CdIn$_2$O$_4$ (I4$_1$/amd), zirconium incorporated on the indium sublattice, site fraction 1/8 / PBE / calculated largest energy gap near the Fermi level 1.011 eV / calculated ε(lowest unoccupied) − ε(highest occupied) 0.000 eV
AlB2-type YB$_2$, zirconium incorporated on the yttrium sublattice, site fraction 1/8 / PBEsol / electronic DOS in a window of about ±0.4 eV centered on the Fermi energy 0.316 states/eV per atom
SnGe$_2$SiO$_8$ (P2) / PBEsol (remark: doubtful) / m$_h$* (harmonic average over directions) 1.911 m0
(10$\bar{1}$0) 6H-ZnS surface, 10.9 Å slab / PBEsol / CBM depth below vacuum 4.16 eV; vs observed: ZnS (phase not stated): electron affinity = 3.9 eV (300 K)